BaBiSb (C2/c) / DFT-r2SCAN / bulk modulus 41 GPa
PdPtSi (P4/nmm) / MACE-MPA-0 (machine-learned potential) / bulk modulus 181 GPa
ordered Pt2ZnIn0.5Ga0.5 (Amm2) / PET-OMAD-S (machine-learned potential) / bulk modulus 177 GPa
ordered LiBa0.5Ca0.5P (C2/m) / DFT-PBEsol / bulk modulus 48 GPa
Ba3Al2GeSi (Imm2) / DFT-PBEsol / bulk modulus 36 GPa
LaRhCuZn (R3m) / DFT-PBEsol / bulk modulus 85 GPa
Pt4Ag2Se3S3 (P3m1) / PET-OMat-S+D3(BJ) (machine-learned potential) / bulk modulus 78 GPa
Mo3Rh (Pm-3n) / DFT-r2SCAN / bulk modulus 280 GPa
Pd3AgHg3 (C2/m) / PET-MAD-S 1.6 (machine-learned potential) / bulk modulus 116 GPa
Ca2Cu3AlGe4 (P-4m2) / MACE-MPA-0 (machine-learned potential) / bulk modulus 74 GPa
Y3NiIn5 (P-62m) / DFT-PBEsol / bulk modulus 77 GPa
Nb3V (Fm-3m) / PET-MAD-S 1.6 (machine-learned potential) / bulk modulus 127 GPa
Zr2TiCu (P4/mmm) / PET-MAD-S 1.6 (machine-learned potential) / bulk modulus 100 GPa
MnFe3Co3 (R3m) / MEAM (force field) / bulk modulus 181 GPa
Co2ZnSi (Fm-3m) / DFT-PBEsol / bulk modulus 227 GPa
In5N4P (R3m) / PET-OMAD-S (machine-learned potential) / bulk modulus 109 GPa
Pd3Pt2Ag3 (Amm2) / EAM (force field) / bulk modulus 163 GPa
ordered Ta0.5Nb0.5Cl3Br (C2) / MACE-MPA-0+D3(BJ) (machine-learned potential) / bulk modulus 14 GPa
CdIn2GeN4 (I-42m) / DFT-PBEsol / bulk modulus 146 GPa
HfSe2I2 (P-1) / PET-OMat-S+D3(BJ) (machine-learned potential) / bulk modulus 20 GPa
ordered Sr0.5Ca1.5YO3 (Cm) / MACE-MPA-0 (machine-learned potential) / bulk modulus 95 GPa
La6SeSO6 (R3) / SevenNet-0 (machine-learned potential) / bulk modulus 57 GPa
FeSeO4 (Pmn21) / SevenNet-l3i5 (machine-learned potential) (remark: not the ground state) / bulk modulus 67 GPa
WMo4S4Se6 (Cm) / MACE-MPA-0+D3(BJ) (machine-learned potential) / bulk modulus 66 GPa